Relaxed structures from a DFT study of the Ga vacancy at the Ga core of the Lomer edge dislocation in GaP (F-43m)

They can include metastable forms and reference structures, such as a clean host or a free molecule. Learned potentials proposed many of the starting structures, and made any amorphous part.

The defect in the dipole's cell (Ga279P280, net moment 1 μB), relaxed in r2SCAN:
559
Lattice="19.1433 -19.3605 -1.9294 19.1434 19.3605 1.9258 0 0 15.4207" pbc="T T T"
Ga 19.17 -17.304 -0.003
P 17.374 -15.865 -0.006
P 21.186 -15.918 -0.002
Ga 19.656 -11.764 -0.008
Ga 23.49 -11.802 -0.002
Ga 15.911 -11.686 -0.007
Ga 12.145 -11.525 -0.009
P 25.484 -10.452 0.001
P 21.59 -10.382 -0.005
P 10.204 -10.273 -0.008
P 14.079 -10.279 -0.008
P 17.812 -10.333 -0.015
Ga 8.315 -6.407 -0.022
Ga 12.129 -6.432 -0.01
Ga 15.853 -6.298 -0.026
Ga 19.585 -6.22 -0.004
Ga 23.447 -6.202 -0.002
Ga 27.38 -6.13 0
Ga 31.319 -6.131 0
P 10.234 -5.149 -0.015
P 6.481 -5.014 -0.012
P 13.93 -4.999 -0.036
P 17.645 -4.838 -0.004
P 21.459 -4.825 -0.003
P 25.352 -4.771 -0.002
P 33.347 -4.772 -0.002
P 29.35 -4.676 -0.002
Ga 8.982 -1.166 0.024
Ga 5.321 -0.785 0.005
Ga 15.086 -0.784 0.009
Ga 1.472 -0.714 0.001
Ga 18.942 -0.713 0
Ga 22.828 -0.67 -0.002
Ga 35.87 -0.671 -0.005
Ga 26.771 -0.585 -0.004
Ga 31.926 -0.585 -0.004
Ga 11.39 -1.111 0.055
P 18.792 -18.649 1.925
Ga 21.396 -14.55 1.925
Ga 17.595 -14.511 1.922
P 23.404 -13.198 1.928
P 19.546 -13.131 1.922
P 15.839 -13.009 1.919
Ga 10.208 -8.978 1.914
Ga 14.071 -8.983 1.915
Ga 17.816 -8.995 1.913
Ga 21.597 -8.994 1.925
Ga 25.48 -9.02 1.929
Ga 29.35 -9.025 1.931
P 8.285 -7.7 1.907
P 12.144 -7.718 1.913
P 15.936 -7.62 1.903
P 19.683 -7.59 1.923
P 23.526 -7.608 1.926
P 27.411 -7.567 1.929
Ga 10.212 -3.879 1.919
Ga 6.576 -3.717 1.924
Ga 13.843 -3.716 1.911
Ga 17.466 -3.484 1.926
Ga 21.285 -3.451 1.926
Ga 25.226 -3.37 1.926
Ga 33.473 -3.371 1.926
Ga 29.35 -3.236 1.925
P 8.453 -2.431 1.931
P 11.966 -2.426 1.914
P 4.922 -2.127 1.929
P 15.493 -2.126 1.93
P 19.279 -2.063 1.927
P 23.141 -2.034 1.926
P 35.559 -2.035 1.924
P 27.151 -1.929 1.924
P 31.548 -1.93 1.924
Ga 7.859 1.847 1.938
Ga 3.886 2.018 1.93
Ga 16.526 2.02 1.935
Ga 20.388 2.062 1.928
Ga 24.16 2.117 1.924
Ga 34.538 2.114 1.922
Ga 27.697 2.558 1.922
Ga 30.998 2.557 1.92
P 10.204 3.001 1.942
P 5.991 3.338 1.933
P 14.422 3.342 1.946
P 18.37 3.443 1.931
P 22.183 3.504 1.926
P 25.754 3.761 1.921
P 32.943 3.757 1.919
P 29.348 4.105 1.92
Ga 8.265 7.432 1.936
Ga 12.146 7.43 1.937
Ga 16.063 7.552 1.934
Ga 19.9 7.594 1.926
Ga 23.658 7.694 1.917
Ga 27.409 7.837 1.919
P 10.206 8.889 1.934
P 14.071 8.905 1.934
P 17.963 8.974 1.929
P 21.744 9.028 1.921
P 25.493 9.108 1.908
Ga 19.972 13.139 1.927
Ga 23.702 13.056 1.917
Ga 16.109 13.156 1.929
P 18.098 14.534 1.926
P 21.914 14.521 1.924
Ga 12.548 1.865 1.961
Ga 19.657 -11.765 3.85
Ga 15.913 -11.686 3.844
Ga 12.145 -11.524 3.844
P 10.203 -10.274 3.837
P 14.08 -10.281 3.837
P 17.814 -10.335 3.844
Ga 8.302 -6.423 3.844
Ga 12.123 -6.433 3.839
Ga 15.871 -6.32 3.84
P 10.215 -5.17 3.834
P 13.952 -5.034 3.829
Ga 11.411 -1.17 3.819
P 28.228 1.282 3.85
P 30.467 1.281 3.848
Ga 25.652 5.078 3.849
Ga 33.043 5.076 3.847
Ga 29.347 5.349 3.847
P 23.723 6.37 3.849
P 27.413 6.556 3.846
P 31.282 6.555 3.844
Ga 25.5 10.392 3.841
P 23.623 11.739 3.847
Ga 19.174 -17.304 3.854
P 17.378 -15.863 3.852
P 21.19 -15.919 3.854
Ga 23.49 -11.801 3.857
P 25.486 -10.454 3.857
P 21.591 -10.381 3.855
Ga 19.59 -6.223 3.852
Ga 23.45 -6.203 3.854
Ga 27.381 -6.129 3.856
Ga 31.319 -6.13 3.857
P 6.471 -5.025 3.851
P 17.651 -4.844 3.851
P 21.463 -4.826 3.854
P 25.354 -4.771 3.855
P 33.346 -4.772 3.854
P 29.35 -4.674 3.856
Ga 8.993 -1.181 3.852
Ga 5.323 -0.789 3.857
Ga 15.094 -0.791 3.859
Ga 1.47 -0.714 3.856
Ga 18.946 -0.714 3.856
Ga 22.831 -0.67 3.854
Ga 35.869 -0.671 3.852
Ga 26.772 -0.585 3.852
Ga 31.925 -0.585 3.852
P 7.428 0.52 3.86
P 12.988 0.521 3.873
P 3.524 0.669 3.857
P 16.89 0.669 3.859
P 20.766 0.715 3.856
P 24.645 0.793 3.853
P 34.053 0.79 3.851
Ga 10.205 4.474 3.862
Ga 6.152 4.724 3.861
Ga 14.255 4.723 3.874
Ga 18.159 4.806 3.864
Ga 21.967 4.862 3.854
P 8.245 5.981 3.863
P 12.165 5.98 3.866
P 16.149 6.156 3.869
P 20.008 6.23 3.858
Ga 14.076 10.337 3.862
Ga 17.958 10.362 3.86
Ga 21.742 10.366 3.851
P 12.146 11.792 3.859
P 16.03 11.75 3.858
P 19.873 11.768 3.855
Ga 18.273 15.909 3.855
Ga 22.094 15.876 3.854
P 20.279 17.296 3.854
P 12.143 -7.749 5.744
P 11.987 -2.465 5.722
P 18.804 -18.652 5.782
Ga 21.398 -14.551 5.781
Ga 17.594 -14.507 5.779
P 23.408 -13.201 5.784
P 19.548 -13.132 5.779
P 15.837 -13.004 5.776
Ga 10.204 -8.991 5.765
Ga 14.076 -8.995 5.764
Ga 17.815 -8.998 5.775
Ga 21.592 -8.989 5.783
Ga 25.478 -9.02 5.784
Ga 29.349 -9.024 5.786
P 8.295 -7.695 5.782
P 15.935 -7.629 5.771
P 19.676 -7.585 5.784
P 23.523 -7.606 5.784
P 27.409 -7.567 5.784
Ga 10.219 -3.914 5.772
Ga 13.875 -3.753 5.772
Ga 6.588 -3.72 5.781
Ga 17.465 -3.489 5.781
Ga 21.28 -3.45 5.781
Ga 25.224 -3.37 5.782
Ga 33.476 -3.371 5.782
Ga 29.349 -3.236 5.783
P 8.473 -2.441 5.775
P 4.936 -2.126 5.785
P 15.496 -2.132 5.78
P 19.275 -2.063 5.783
P 23.137 -2.033 5.783
P 35.564 -2.035 5.78
P 27.15 -1.929 5.782
P 31.549 -1.931 5.781
Ga 7.867 1.841 5.782
Ga 12.53 1.849 5.787
Ga 3.892 2.015 5.784
Ga 16.515 2 5.795
Ga 20.38 2.058 5.786
Ga 24.153 2.118 5.781
Ga 34.542 2.116 5.778
Ga 27.695 2.557 5.778
Ga 30.999 2.556 5.777
P 10.205 2.999 5.792
P 5.998 3.334 5.788
P 14.408 3.323 5.807
P 18.358 3.433 5.793
P 22.176 3.503 5.783
P 25.75 3.76 5.779
P 32.944 3.757 5.776
P 29.347 4.105 5.776
Ga 8.266 7.43 5.788
Ga 12.145 7.428 5.792
Ga 16.059 7.548 5.8
Ga 19.901 7.598 5.787
Ga 23.656 7.694 5.779
Ga 27.408 7.837 5.771
P 10.206 8.888 5.79
P 14.069 8.903 5.791
P 17.96 8.972 5.792
P 21.745 9.032 5.785
P 25.49 9.106 5.776
Ga 23.694 13.05 5.78
Ga 19.969 13.139 5.783
Ga 16.108 13.156 5.786
P 18.095 14.534 5.784
P 21.909 14.519 5.782
Ga 11.334 -1.014 7.389
Ga 12.128 -6.456 7.649
Ga 19.178 -17.302 7.708
P 17.379 -15.864 7.706
P 21.195 -15.92 7.709
Ga 19.656 -11.765 7.707
Ga 23.49 -11.801 7.71
Ga 15.908 -11.681 7.704
Ga 12.146 -11.523 7.701
P 25.485 -10.454 7.712
P 21.59 -10.382 7.709
P 10.209 -10.267 7.701
P 14.076 -10.273 7.701
P 17.813 -10.336 7.705
Ga 8.347 -6.397 7.712
Ga 15.845 -6.312 7.701
Ga 19.568 -6.213 7.714
Ga 23.438 -6.199 7.712
Ga 27.377 -6.128 7.711
Ga 31.32 -6.13 7.711
P 10.261 -5.143 7.717
P 6.518 -5.002 7.724
P 13.929 -5.03 7.702
P 17.617 -4.834 7.715
P 21.443 -4.822 7.711
P 25.344 -4.77 7.711
P 33.352 -4.771 7.71
P 29.349 -4.677 7.708
Ga 8.962 -1.207 7.708
Ga 5.346 -0.783 7.71
Ga 15.075 -0.828 7.725
Ga 1.488 -0.712 7.711
Ga 18.918 -0.716 7.713
Ga 22.814 -0.67 7.71
Ga 35.879 -0.67 7.707
Ga 26.761 -0.584 7.709
Ga 31.931 -0.584 7.709
P 7.443 0.528 7.721
P 16.859 0.649 7.726
P 3.541 0.668 7.714
P 20.745 0.707 7.715
P 24.633 0.79 7.709
P 34.06 0.789 7.706
P 28.226 1.279 7.706
P 30.466 1.279 7.704
Ga 10.205 4.477 7.713
Ga 6.156 4.72 7.715
Ga 14.234 4.694 7.745
Ga 18.151 4.805 7.718
Ga 21.963 4.861 7.71
Ga 25.654 5.082 7.705
Ga 33.043 5.079 7.702
Ga 29.348 5.351 7.702
P 8.246 5.98 7.717
P 12.161 5.977 7.723
P 16.132 6.139 7.73
P 20.002 6.227 7.713
P 23.721 6.367 7.707
P 27.416 6.561 7.702
P 31.282 6.558 7.699
Ga 14.077 10.338 7.717
Ga 17.964 10.369 7.716
Ga 21.751 10.374 7.715
Ga 25.509 10.399 7.708
P 23.635 11.749 7.717
P 12.147 11.792 7.714
P 16.033 11.752 7.715
P 19.881 11.774 7.715
Ga 18.28 15.911 7.71
Ga 22.105 15.879 7.709
P 20.287 17.297 7.71
P 12.995 0.502 7.755
P 18.817 -18.653 9.633
Ga 21.398 -14.55 9.636
Ga 17.593 -14.507 9.633
P 23.406 -13.199 9.637
P 19.548 -13.133 9.634
P 15.837 -13.005 9.63
Ga 10.223 -8.975 9.627
Ga 14.06 -8.979 9.627
Ga 17.81 -8.995 9.633
Ga 21.591 -8.991 9.636
Ga 25.478 -9.02 9.639
Ga 29.349 -9.024 9.642
P 8.301 -7.696 9.63
P 12.145 -7.702 9.622
P 15.929 -7.624 9.629
P 19.674 -7.588 9.635
P 23.521 -7.607 9.637
P 27.409 -7.566 9.639
Ga 10.778 -3.777 9.58
Ga 6.807 -3.683 9.639
Ga 13.303 -3.695 9.569
Ga 17.264 -3.483 9.636
Ga 21.204 -3.447 9.636
Ga 25.194 -3.368 9.637
Ga 33.49 -3.368 9.636
Ga 29.345 -3.235 9.636
P 15.146 -2.2 9.639
P 5.083 -2.136 9.64
P 19.135 -2.081 9.636
P 23.082 -2.038 9.637
P 35.591 -2.036 9.635
P 27.127 -1.93 9.635
P 31.559 -1.93 9.635
Ga 7.884 1.853 9.644
Ga 3.9 2.018 9.639
Ga 16.499 2.005 9.647
Ga 20.372 2.059 9.638
Ga 24.15 2.119 9.635
Ga 34.543 2.117 9.632
Ga 27.695 2.558 9.632
Ga 30.998 2.556 9.63
P 10.19 3.007 9.649
P 6.005 3.332 9.646
P 18.347 3.433 9.643
P 22.171 3.501 9.636
P 25.75 3.76 9.632
P 32.943 3.757 9.63
P 29.347 4.106 9.63
Ga 8.267 7.43 9.644
Ga 12.142 7.429 9.649
Ga 16.061 7.554 9.647
Ga 19.9 7.596 9.639
Ga 23.657 7.692 9.635
Ga 27.414 7.84 9.631
P 10.205 8.889 9.644
P 14.068 8.904 9.645
P 17.962 8.975 9.642
P 21.744 9.027 9.637
P 25.492 9.102 9.633
Ga 19.988 13.147 9.642
Ga 23.729 13.071 9.648
Ga 16.116 13.16 9.642
P 18.11 14.537 9.64
P 21.937 14.529 9.642
P 8.817 -2.476 9.652
Ga 12.454 1.803 9.683
P 14.365 3.28 9.68
Ga 8.368 -6.369 11.53
Ga 15.819 -6.282 11.538
P 10.291 -5.099 11.499
P 6.518 -5.003 11.546
P 13.893 -4.984 11.498
Ga 19.177 -17.304 11.561
P 17.379 -15.864 11.56
P 21.194 -15.922 11.56
Ga 19.655 -11.766 11.562
Ga 23.489 -11.801 11.565
Ga 15.907 -11.682 11.557
Ga 12.147 -11.524 11.558
P 25.484 -10.453 11.566
P 21.589 -10.382 11.563
P 10.21 -10.267 11.554
P 14.075 -10.273 11.554
P 17.812 -10.336 11.559
Ga 12.13 -6.451 11.588
Ga 19.563 -6.212 11.556
Ga 23.435 -6.199 11.562
Ga 27.376 -6.128 11.566
Ga 31.32 -6.13 11.567
P 17.612 -4.83 11.556
P 21.438 -4.821 11.561
P 25.342 -4.77 11.564
P 33.352 -4.772 11.563
P 29.348 -4.676 11.566
P 11.522 -1.319 11.633
Ga 9.096 -1.21 11.616
Ga 5.393 -0.786 11.569
Ga 15.014 -0.82 11.561
Ga 1.506 -0.712 11.566
Ga 18.896 -0.719 11.561
Ga 22.806 -0.67 11.562
Ga 35.885 -0.67 11.561
Ga 26.758 -0.584 11.56
Ga 31.934 -0.584 11.56
P 7.54 0.516 11.575
P 16.82 0.644 11.561
P 3.576 0.663 11.564
P 20.728 0.704 11.561
P 24.626 0.79 11.561
P 34.065 0.789 11.56
P 28.226 1.278 11.559
P 30.467 1.278 11.557
Ga 10.201 4.481 11.585
Ga 6.154 4.724 11.571
Ga 14.245 4.714 11.581
Ga 18.152 4.807 11.568
Ga 21.963 4.86 11.563
Ga 25.655 5.08 11.559
Ga 33.043 5.078 11.557
Ga 29.35 5.349 11.558
P 8.244 5.983 11.573
P 12.161 5.98 11.577
P 16.14 6.15 11.571
P 20.004 6.227 11.565
P 23.721 6.364 11.561
P 27.417 6.558 11.557
P 31.283 6.558 11.555
Ga 14.077 10.34 11.571
Ga 17.964 10.368 11.568
Ga 21.75 10.369 11.563
Ga 25.514 10.398 11.561
P 23.635 11.741 11.562
P 12.146 11.794 11.569
P 16.034 11.752 11.568
P 19.882 11.773 11.566
Ga 18.317 15.914 11.566
Ga 22.195 15.886 11.565
P 20.353 17.293 11.565
P 12.835 0.436 11.656
Ga 13.815 -3.706 13.434
P 18.792 -18.649 13.489
Ga 21.398 -14.553 13.489
Ga 17.593 -14.509 13.487
P 23.406 -13.201 13.491
P 19.548 -13.135 13.487
P 15.837 -13.006 13.484
Ga 10.207 -8.986 13.486
Ga 14.073 -8.991 13.486
Ga 17.805 -8.986 13.479
Ga 21.589 -8.989 13.488
Ga 25.477 -9.02 13.493
Ga 29.349 -9.024 13.497
P 8.308 -7.677 13.46
P 12.143 -7.737 13.499
P 15.921 -7.61 13.467
P 19.672 -7.583 13.485
P 23.52 -7.606 13.49
P 27.408 -7.567 13.494
Ga 10.236 -3.897 13.466
Ga 6.598 -3.708 13.477
Ga 17.449 -3.483 13.49
Ga 21.271 -3.449 13.49
Ga 25.22 -3.369 13.491
Ga 33.478 -3.371 13.49
Ga 29.349 -3.236 13.491
P 8.496 -2.426 13.511
P 11.941 -2.339 13.521
P 4.946 -2.119 13.492
P 15.473 -2.124 13.497
P 19.262 -2.061 13.49
P 23.13 -2.033 13.49
P 35.568 -2.035 13.488
P 27.147 -1.929 13.488
P 31.55 -1.93 13.488
Ga 7.882 1.854 13.514
Ga 12.483 1.867 13.549
Ga 3.899 2.016 13.495
Ga 16.503 2.004 13.494
Ga 20.374 2.056 13.49
Ga 24.151 2.118 13.488
Ga 34.543 2.117 13.487
Ga 27.695 2.556 13.486
Ga 30.999 2.555 13.484
P 10.19 3.017 13.521
P 6.002 3.333 13.494
P 14.395 3.317 13.498
P 18.351 3.43 13.49
P 22.172 3.499 13.488
P 25.75 3.758 13.486
P 32.944 3.757 13.484
P 29.348 4.104 13.485
Ga 8.266 7.431 13.501
Ga 12.143 7.43 13.504
Ga 16.062 7.554 13.498
Ga 19.901 7.595 13.492
Ga 23.657 7.691 13.488
Ga 27.416 7.84 13.483
P 10.205 8.89 13.499
P 14.069 8.905 13.498
P 17.964 8.974 13.494
P 21.745 9.027 13.489
P 25.493 9.101 13.484
Ga 19.989 13.146 13.49
Ga 23.729 13.067 13.478
Ga 16.117 13.159 13.494
P 18.112 14.537 13.492
P 21.939 14.528 13.488
P 7.418 0.531 15.429
P 3.523 0.671 15.422
P 16.885 0.671 15.425
P 20.763 0.715 15.42
P 24.644 0.792 15.416
P 34.053 0.789 15.414
P 28.228 1.281 15.415
P 30.467 1.28 15.413
Ga 10.201 4.485 15.447
Ga 6.154 4.721 15.425
Ga 14.251 4.715 15.43
Ga 18.155 4.804 15.419
Ga 21.964 4.858 15.416
Ga 25.656 5.08 15.412
Ga 33.043 5.077 15.412
Ga 29.349 5.348 15.412
P 8.243 5.985 15.431
P 12.165 5.981 15.432
P 16.144 6.153 15.424
P 20.005 6.225 15.418
P 23.721 6.363 15.413
P 27.417 6.559 15.411
P 31.282 6.556 15.41
Ga 14.078 10.338 15.426
Ga 17.964 10.367 15.421
Ga 21.752 10.372 15.414
Ga 25.52 10.41 15.401
P 23.637 11.747 15.406
P 12.147 11.792 15.424
P 16.034 11.752 15.422
P 19.882 11.773 15.417
Ga 18.284 15.911 15.42
Ga 22.113 15.88 15.418
P 20.295 17.298 15.418
P 12.987 0.55 15.457
